DFT (PBEsol) run on Ni5SiAs (#123) finished: energy of formation = -0.40 eV per atom
DFT (PBEsol) run on ZrLaSbO6 (#149) finished: energy of formation = -2.73 eV per atom
MS-PBEl run on CuRh2Hf3 (#123) finished: energy of formation = -0.66 eV per atom
DFT (PBEsol) run on aluminium tantalate (#13) finished: energy of formation = -2.99 eV per atom
LAK run on dicopper antimonide (#225) finished: energy of formation = 0.11 eV per atom [measured: Cu2Sb (P4/nmm): formation enthalpy -12.6 kJ/mol (298 K)]
optB88-vdW run on BiRhLaO6 (#149) (remark: doubtful: it includes the strain energy of another functional's geometry) finished: energy of formation = -1.83 eV per atom
PET-OMat-S (machine-learned potential) run on ZnAl2Se3S (Cm) finished: energy of formation = -0.87 eV per atom
r²SCAN-L run on NbVSiGe (#25) finished: energy of formation = -0.17 eV per atom
hybrid DFT (HSE06) run on Cd2Si2PSbAs2 (#5) finished: energy of formation = -0.15 eV per atom
vdW-DF2 run on Al2CoRu (#65) (remark: doubtful: it includes the strain energy of another functional's geometry) finished: energy of formation = -0.56 eV per atom
r²SCAN+D4 run on Ba2SeH2 (P-3m1) finished: energy of formation = -1.33 eV per atom
MACE-MPA-0 (machine-learned potential) run on Ni4RuTa (#216) finished: energy of formation = -0.19 eV per atom
DFT (r2SCAN) run on Ru4ZrMg (#216) finished: energy of formation = -0.16 eV per atom
DFT (r2SCAN) run on MgCd3Te2SSe (Pm) finished: energy of formation = -0.82 eV per atom
r²SCAN+SOC run on GaInPSb (#160) (remark: doubtful: it includes the strain energy of another functional's geometry) finished: energy of formation = -0.23 eV per atom
AM05 run on Y3In2Al (P4/mmm) finished: energy of formation = -0.50 eV per atom
DFT (LDA) run on In3Ga2As5 (R3m) finished: energy of formation = -0.25 eV per atom
DFT (PBEsol) run on KNa5H4F2 (Cmmm) finished: energy of formation = -1.01 eV per atom
DFT (LDA) run on MgBaSi (#62) finished: energy of formation = -0.40 eV per atom
SevenNet-l3i5 (machine-learned potential) run on K3BrI2 (#164) finished: energy of formation = -1.68 eV per atom
OFR2 run on TiMoC (Cm) (remark: doubtful: it includes the strain energy of another functional's geometry) finished: energy of formation = -0.56 eV per atom
r²SCAN+D4 run on Zn4HgSTe4 (R3m) finished: energy of formation = -0.50 eV per atom
SevenNet-l3i5 (machine-learned potential) run on Ni2Mo3 (#12) finished: energy of formation = -0.01 eV per atom
r²SCAN+SOC run on HfSc2Zn (#123) finished: energy of formation = -0.19 eV per atom
DFT (r2SCAN) run on MnPtO4 (I41md) (remark: not the ground state) finished: energy of formation = -1.30 eV per atom
SevenNet-0 (machine-learned potential) run on HfK2TeO6 (#225) finished: energy of formation = -2.12 eV per atom
DFT (r2SCAN) run on YPt3P (P4mm) finished: energy of formation = -1.12 eV per atom
r²SCAN+SOC run on CsAgAsCl6 (C2) finished: energy of formation = -1.02 eV per atom
DFT (r2SCAN) run on Ba2ZrMnO6 (Fm-3m) (remark: not the ground state) finished: energy of formation = -3.09 eV per atom
r²SCAN-L run on HfSc2S4 (#65) finished: energy of formation = -2.00 eV per atom
vdW-DF-C09 run on HgPbS2 (#38) finished: energy of formation = -0.45 eV per atom
vdW-DF2 run on GaAgSc (#187) finished: energy of formation = -0.33 eV per atom